Calculated properties

Compound	Space group	System	Functional	Result	lab value
Ca3SbN	Pm-3m	+1% uniaxial strain along [110]	GW (G0W0@PBE)	computed bandgap 0.8 eV	-
rock-salt germanium(II) selenide	-	-	PBE	calculated density 5.542 g/cm³; average nearest-neighbor distance 2.832 angstrom; a-axis lattice constant 5.664 angstrom; mean bond length between the Ge site and its 6 nearest neighbours 2.832 angstrom	a = 5.73 Å (high-temperature cubic B1); GeSe (Pnma): density = 5.6 g/cm³
strontium magnesium oxide (SrMgO2)	P4/mmm	-	PBEsol	directional harmonic mean hole mass ⟨1/m_h*⟩⁻¹ 1.050 m_e; Voigt–Reuss–Hill shear modulus 73.51 GPa; VRH Young's modulus 180.9 GPa; elastic stiffness coefficient c11 202.7 GPa; elastic stiffness coefficient c12 72.38 GPa	-
tungsten(IV) oxide (WO2)	-	2D slab	HSE06@PBE	computed bandgap 2.2 eV	-